1. Al₃Mg in Cmmm, neutral Al vacancy (next to 10 Al and 2 Mg), 32-atom host supercell: DFT (PBEsol) mean outward relaxation of the nearest neighbours around the defect -0.021 angstrom, maximum displacement of a host atom from its unrelaxed position 0.120 angstrom